Simulation summary

[HSE06+SOC] CuGaCOCl4 (space group P-1), electrons: maximum power factor divided by relaxation time at 300 K = 11 ×10¹⁰ W/(m K² s), maximum power factor divided by relaxation time at 600 K = 20 ×10¹⁰ W/(m K² s), maximum power factor divided by relaxation time at 900 K = 23 ×10¹⁰ W/(m K² s)
[r2SCAN+SOC] Cu2HgSnTeS3 (space group Cm), electrons (remark: The undoped crystal's own electrons and holes change the coefficient by 10 μV/K or more up to 10¹⁸ per cm³ at 300 K, up to 10¹⁹ at 600 K and up to 10²⁰ at 900 K, and the second set's often at heavier doping and lower temperature too. Those values hang on the gap, and on giving electrons and holes the same relaxation time. r2SCAN usually makes a gap too narrow. HSE06 gives these bands a gap of 0.51 eV): maximum PF/τ at 600 K with a Seebeck coefficient of at least 100 μV/K in magnitude = 7.3 ×10¹⁰ W/(m K² s), maximum PF/τ at 900 K with a Seebeck coefficient of at least 100 μV/K in magnitude = 16 ×10¹⁰ W/(m K² s)
[HSE06+SOC] ZnInAlSe₄ (space group I4̄), electron transport: maximum power factor divided by relaxation time at 300 K = 2.3 ×10¹⁰ W/(m K² s), maximum power factor divided by relaxation time at 600 K = 8.9 ×10¹⁰ W/(m K² s), maximum power factor divided by relaxation time at 900 K = 19 ×10¹⁰ W/(m K² s)
[HSE] Tm(OH)2Cl (space group P21/m), holes: maximum power factor divided by relaxation time at 300 K = 7.7 ×10¹⁰ W/(m K² s), maximum power factor divided by relaxation time at 600 K = 21 ×10¹⁰ W/(m K² s), maximum power factor divided by relaxation time at 900 K = 35 ×10¹⁰ W/(m K² s)